Computed values

amorphous In-Zn mixed oxide with a molar In-to-Zn ratio of 1:3, O atom (bonded to 1 In and 3 Zn at 1.91 to 2.13 Å), defect-free, melt-quenched sample 7 by LAK on r²SCAN geometries (remark: such values missed their lab check; a learned potential made the glass; the sign means little, as η is near 1) → C_Q(¹⁷O) -1.89 MHz
amorphous HfO2 film on amorphous InGaZnO4, O atom (bonded to 1 H at 0.96 Å, 1 In at 2.23 Å and 2 Hf at 2.42 to 2.43 Å; bonded to the added H; 0.6 Å into the amorphous InGaZnO4 from the interface) at interstitial H (charge +1; 1.0 Å into the amorphous InGaZnO4 from the interface) in a stack by HSE06 ΔSCF (remark: atoms' shifts narrowly missed their lab check; one small model of the interface) → oxygen 1s binding energy minus its average over the interior of the amorphous InGaZnO4 lacking the defect 0.96 eV
(Al, Mo) co-doped monoclinic Hf0.5Zr0.5O2 (P21/c) with 12.5% Al and 6.25% Mo on the cation sites, zero stress, one Hf13Zr13Al4Mo2O64 special quasirandom structure (SQS) by DFT (PBEsol) (remark: not checked against measurements) → energy relative to the polar orthorhombic Pca2_1 phase -63.9 meV per formula unit
reaction Ru(CH2CHCH2)2(cod)* → Ru(CH2CHCH2)(CH2CHCH)(cod)* + H* on Ru(0001) precovered with 10.1 H per nm², 1.59 nm² cell, cod: 1,5-cyclooctadiene by harmonic transition-state theory on r²SCAN+rVV10//rev-vdW-DF2 (remark: the same calculation in rev-vdW-DF2 missed its lab check on clean surfaces' barriers; the search may have missed a lower arrangement of the layer; the barrier may be too low, as DFT didn't follow the whole path; may be too fast, as any rise to the separated fragments isn't counted) → log₁₀ of the forward rate constant k_f (s⁻¹) at 200 °C 11.5, log₁₀ of the forward rate constant k_f (s⁻¹) at 300 °C 11.6, log₁₀ of the forward rate constant k_f (s⁻¹) at 400 °C 11.7
aqueous cleavage of the Si-C bond of SiH-CH2 at a corner of the cage Si4(CH2)6, whose other corners bear H (a cluster model of SiC) by HF, with 3 extra water molecules treated explicitly, 1 mol L⁻¹ etchant, direct pathway involving no adduct by LC-ωPBE-D3(BJ)/SMD//B3LYP-D4 (remark: this method missed its lab check; the change with temperature is unreliable) → log10 of the per-bond transition state theory rate in s⁻¹ at 80 °C in 1 M etchant -16.9
CaF2 [#225], Au_i by r²SCAN with HSE06 band edges (remark: a lower state may be missing; the guest may have taken a host atom's site) → zero-phonon energy for hole capture at a centre of charge -1 5.67 eV, Franck–Condon relaxation energy on hole trapping by the -1 charge state 2.13 eV, 300 K emission peak width (FWHM) for capture of a VBM hole by the -1 charge state 0.82 eV
amorphous 3:1:1 indium-gallium-zinc oxide, In atom (bonded to 5 O; 3.87 Å from the defect) at interstitial H (charge -1; as H on metal; nearest metals In at 1.9 Å, In at 2.0 Å, Zn at 2.7 Å, Ga at 2.9 Å and In at 3.4 Å) by HSE06 on r²SCAN geometries (remark: such values missed their lab check, which had only other elements; a learned potential made the glass; usually not the lowest form at this charge) → indium-115 quadrupolar coupling C_Q 262 MHz
Al3Ni2 [#164], Pd_Ni by RPBE on r²SCAN geometries (remark: not checked against measurements) → Pd impurity formation energy, referenced to bulk Pd and bulk Ni -0.20 eV
wurtzite AlN [P63mc], B on Al's site next to Ca on Al's site, charge -1, atom: B with 3 N at 1.45 to 1.57 Å, part of the defect by HSE06 ΔSCF on r²SCAN geometries (remark: such values missed their lab check, which had only other elements) → B 1s XPS chemical shift vs. B on the Al site (q = 0) -0.76 eV
WC [P-6m2], interstitial V by DFT (r2SCAN) → Bader charge on V 0.67 e, local magnetic moment on V 0 μ_B, relaxation volume 14.8 Å³, d_min(V-C) 2.03 Å, d_min(V-W) 2.27 Å
periodic bulk crystal of CuCl [F-43m], etch reaction CuCl(s) + dmpe(g) → CuCl(dmpe)(g) (dmpe = 1,2-bis(dimethylphosphino)ethane) by rev-vdW-DF2//r²SCAN+rVV10 (remark: only r2SCAN+rVV10 has a lab check's verdict) → overall energy of reaction per atom etched -0.45 eV
amorphous In-Ga mixed oxide with a molar In-to-Ga ratio of 1:5, O atom (bonded to 1 In and 2 Ga; 3.58 Å from the defect) at an O vacancy holding two H (charge 0; as two H on metals; the missing O was bonded to 1 In and 2 Ga; nearest metals Ga at 1.6 Å, Ga at 2.1 Å, In at 2.4 Å, Ga at 3.2 Å and Ga at 3.6 Å) by DFT (r2SCAN) (remark: not checked against measurements; a learned potential made the glass; with the core hole its sign may differ) → O 1s binding energy shift without final-state effects, relative to the O average in the defect-free film -0.47 eV, O 1s binding energy shift without final-state effects, relative to the same atom in the absence of the defect -0.01 eV